Calculated properties

Ta$_4$TiC$_5$(001) (Immm), 7.8 Å film / r2SCAN / surface energy γ: 3.49 J/m^2
Mg2Y (I41/amd), (001) surface, 20.6 Å film / HSE06 (remark: doubtful: it includes the strain energy of another functional's geometry) / surface energy γ: 0.89 J/m^2
ordered CdS$_{0.8}$Te$_{0.2}$(100) (I$\bar{4}$m2), 8.5 Å film / r2SCAN+rVV10 / surface energy γ: 0.50 J/m^2
AuIn(10$\bar{1}$0) (P6$_3$/mmc), 11.2 Å film / HSE06 (remark: doubtful: it includes the strain energy of another functional's geometry) / surface energy γ: 0.61 J/m^2
Y6Rh5Pd (Cmmm), (010) surface, 21.5 Å film / PET-OMat-S (machine-learned potential) / surface energy γ: 1.15 J/m^2
CsNa$_2$Bi(10$\bar{1}$0) (P$\bar{3}$m1), 9.7 Å film / HSE06 / surface energy γ: 0.27 J/m^2
niobium(111) (Fd$\bar{3}$m), 11.0 Å film / HSEsol (remark: doubtful: it includes the strain energy of another functional's geometry) / surface energy γ: 2.73 J/m^2 [experiment: Nb (Im-3m): mean surface energy = 2.21 J/m² (at melting point, in vacuum, zero creep)]
Hg$_2$Zn$_3$SeTe$_4$(11$\bar{2}$0) (R3m), 8.7 Å film / N12 (remark: doubtful: it includes the strain energy of another functional's geometry) / surface energy γ: 0.13 J/m^2
Y5ZrSb6 (C2/m), (010) surface, 12.8 Å film / PET-MAD-S 1.6 (machine-learned potential) / surface energy γ: 1.06 J/m^2
BaZnTiSe4 (P4/nbm), (100) surface, 12.2 Å film / vdW-DF-cx (remark: doubtful: it includes the strain energy of another functional's geometry) / surface energy γ: 0.35 J/m^2
Ta$_4$Rh$_5$(100) (I4/mmm), 12.6 Å film / r2SCAN+SOC (remark: doubtful: it includes the strain energy of another functional's geometry) / surface energy γ: 2.79 J/m^2
RbIrPoO6 (P312), (11-20) surface, 5.5 Å film / r2SCAN / surface energy γ: 0.35 J/m^2
WRuO$_4$(100) (Cmmm), 13.5 Å film / PBEsol / surface energy γ: 1.41 J/m^2
WRu$_3$(100) (I4/mmm), 3.8 Å film / PBEsol / surface energy γ: 3.40 J/m^2
Pd8Cu (I4/mmm), (110) surface, 5.8 Å film / HSE06 (remark: doubtful: it includes the strain energy of another functional's geometry) / surface energy γ: 1.45 J/m^2
In$_2$CoNiSb$_2$(11$\bar{2}$0) (R3m), 8.7 Å film / MACE-MPA-0 (machine-learned potential) / surface energy γ: 0.61 J/m^2
Hf$_3$N(11$\bar{2}$0) (P6$_3$22), 5.5 Å film / HSE06 (remark: doubtful: it includes the strain energy of another functional's geometry) / surface energy γ: 2.74 J/m^2
SrCa$_3$Rh(001) (P$\bar{1}$), 14.1 Å film / r2SCAN / surface energy γ: 0.47 J/m^2
Cu$_8$Si(101) (I4/mmm), 13.1 Å film / r2SCAN / surface energy γ: 1.71 J/m^2
MgZr2In (I4/mmm), (100) surface, 8.7 Å film / PET-OMat-S (machine-learned potential) / surface energy γ: 1.28 J/m^2
Hg2SiS4 (I-42m), (101) surface, 10.1 Å film / PBEsol / surface energy γ: 0.17 J/m^2
NbSn(001) (Cmcm), 4.4 Å film / PET-OMat-S (machine-learned potential) / surface energy γ: 1.42 J/m^2
Y$_6$NiBr$_{10}$(001) (P$\bar{1}$), 8.3 Å film / HSE06 / surface energy γ: 0.07 J/m^2
TaSi$_2$C$_3$(11$\bar{2}$0) (P3m1), 8.5 Å film / PET-OMat-S (machine-learned potential) / surface energy γ: 1.17 J/m^2
VMoRu (P4/nmm), (100) surface, 4.5 Å film / BEEF-vdW (remark: doubtful: it includes the strain energy of another functional's geometry) / surface energy γ: 3.06 J/m^2
La$_2$Sb(101) (P4/nmm), 8.2 Å film / r2SCAN / surface energy γ: 0.96 J/m^2
Ir$_4$CoAl$_5$(110) (P4/mmm), 8.4 Å film / HSE12s (remark: doubtful: it includes the strain energy of another functional's geometry) / surface energy γ: 2.23 J/m^2
Zr$_2$Ta$_3$Si$_4$(010) (P2$_1$/c), 3.4 Å film / MACE-MPA-0 (machine-learned potential) / surface energy γ: 2.38 J/m^2
LaMn$_2$SiN(100) (Cmcm), 5.7 Å film / HSE06 (remark: not the ground state; doubtful: it includes the strain energy of another functional's geometry) / surface energy γ: 1.55 J/m^2
TiPd2Sn (I4/mmm), (100) surface, 8.5 Å film / r2SCAN / surface energy γ: 1.57 J/m^2
Fe5Co6Al (Immm), (001) surface, 17.9 Å film / r2SCAN / surface energy γ: 2.86 J/m^2
LaOsGe$_3$(100) (I4mm), 8.8 Å film / rMS-RPBEl (remark: doubtful: it includes the strain energy of another functional's geometry) / surface energy γ: 1.19 J/m^2